Calculated properties

[harmonic transition-state theory on rev-vdW-DF2] the reaction SiH2Cl2* → SiHCl2* + H* on Si-terminated MnP-type RhSi(011) (axes b < a < c) precovered with 12.6 Si per nm², 1.58 nm² cell (remark: this method missed its lab check on clean surfaces' barriers; the search may have missed a lower arrangement of the layer): log10 of the forward rate constant in s⁻¹ (200 °C) = 7.4, log10 of the forward rate constant in s⁻¹ (300 °C) = 8.1, log10 of the forward rate constant in s⁻¹ (400 °C) = 8.5, log10 of the backward rate constant in s⁻¹ (300 °C, per site at unit coverages) = 2.1, log10 of the reaction probability per collision from the gas (300 °C) = -4.3
[harmonic transition-state theory on optB88-vdW//rev-vdW-DF2] the reaction cyclo[CCH2CH2CHCHCH2CH2CH]* + O* → cyclo[CCH2CH2CHCHCH2CHCH]* + OH* on Rh(100) (remark: the same calculation in rev-vdW-DF2 missed its lab check on barriers): log10 of the forward rate constant in s⁻¹ (200 °C, per site at unit coverages) = 2.3, log10 of the forward rate constant in s⁻¹ (300 °C, per site at unit coverages) = 4.1, log10 of the forward rate constant in s⁻¹ (400 °C, per site at unit coverages) = 5.4, log10 of the backward rate constant in s⁻¹ (300 °C, per site at unit coverages) = -0.6
[harmonic transition-state theory on optB88-vdW//rev-vdW-DF2] *Ni(CH2CHCH2)2 + *O → *Ni(CH2CHCH2) + *CH2CHCH2O on Ni(111) (remark: the same calculation in rev-vdW-DF2 missed its lab check on barriers; the saddle is only one stage's, and another may be higher; DFT didn't follow the whole path): log10 of the forward rate constant in s⁻¹ (200 °C, per site at unit coverages) = 0.4, log10 of the forward rate constant in s⁻¹ (300 °C, per site at unit coverages) = 2.6, log10 of the forward rate constant in s⁻¹ (400 °C, per site at unit coverages) = 4.2, log10 of the backward rate constant in s⁻¹ (300 °C, per site at unit coverages) = 5.8
[harmonic transition-state theory on rev-vdW-DF2] the reaction Ir(MeCp)(chd)* → Ir(chd)* + (MeCp)* on Ir(211) precovered with 7.7 O per nm², 1.82 nm² cell, chd: 1,3-cyclohexadiene (remark: this method missed its lab check on clean surfaces' barriers; an adsorbate's ring lies on the surface, and has nearly left its metal; an adsorbed state may be short-lived; may be too fast, as any rise to the separated fragments isn't counted): log10 of the forward rate constant in s⁻¹ (200 °C) = 12.3, log10 of the forward rate constant in s⁻¹ (300 °C) = 12.3, log10 of the forward rate constant in s⁻¹ (400 °C) = 12.3
[harmonic transition-state theory on r²SCAN+rVV10//rev-vdW-DF2] reaction Zr(C2H5)CpCl2* → Zr(C2H4)CpCl2* + H* on Al-terminated D023-ZrAl3(110) (remark: the same calculation in rev-vdW-DF2 missed its lab check on barriers; a bond is so stretched that an adsorbate may be little more than its pieces; the barrier may be too low, as DFT didn't follow the whole path; the barrier may be far too high, as the path may not begin at the reactant's lowest pose): log10 of the forward rate constant in s⁻¹ (200 °C) = 2.7, log10 of the forward rate constant in s⁻¹ (300 °C) = 4.5, log10 of the forward rate constant in s⁻¹ (400 °C) = 5.8
[harmonic transition-state theory on rev-vdW-DF2] reaction Ti(C6H6)2* → Ti(C6H6)* + C6H6* on Si-terminated C54-TiSi2(111) precovered with 8.8 Cl per nm², surface cell area 1.82 nm² (remark: this method missed its lab check on clean surfaces' barriers; the surface itself rearranges; an adsorbed state may be short-lived; the layer has a lower arrangement that the search missed; the barrier may be far too high, as the path may not begin at the reactant's lowest pose; the layer rearranges into a higher form than its reference, and a lower one may exist; may include a further rebuilding of the surface; DFT didn't follow the whole path; may be too fast, as any rise to the separated fragments isn't counted): log10 of the forward rate constant in s⁻¹ (200 °C) = 8.0, log10 of the forward rate constant in s⁻¹ (300 °C) = 8.8, log10 of the forward rate constant in s⁻¹ (400 °C) = 9.4
[harmonic transition-state theory on r²SCAN+rVV10//rev-vdW-DF2] reaction Si3H8* + F* → SiH3SiH2SiH2* + HF* on Si-terminated tetragonal WSi2(112) precovered with 14.5 F per nm², surface cell area 1.24 nm² (remark: the same calculation in rev-vdW-DF2 missed its lab check on clean surfaces' barriers; the surface itself rearranges; the layer rearranges into a lower form than its reference; the layer has a lower arrangement that the search missed; may include a further rebuilding of the surface): log10 of the forward rate constant in s⁻¹ (200 °C, per site at unit coverages) = -8.8, log10 of the forward rate constant in s⁻¹ (300 °C, per site at unit coverages) = -5.2, log10 of the forward rate constant in s⁻¹ (400 °C, per site at unit coverages) = -2.6
[harmonic transition-state theory on r²SCAN+rVV10//rev-vdW-DF2] elementary step CH2CH(CH2)NH2* + * → CH2CH(CH2)NH* + H* on NiAl(100) with Al termination (remark: the same calculation in rev-vdW-DF2 missed its lab check on barriers): log10 of the forward rate constant in s⁻¹ (200 °C) = 0.1, log10 of the forward rate constant in s⁻¹ (300 °C) = 2.4, log10 of the forward rate constant in s⁻¹ (400 °C) = 4.0, log10 of the backward rate constant in s⁻¹ (300 °C, per site at unit coverages) = -6.7